DFT results

Crystal & Symmetry & Theory & Calculated band gap [eV] \\
\hline
orthorhombic La₂InSi₂ & Immm, orthorhombic & HSE03+SOC & 0.0 \\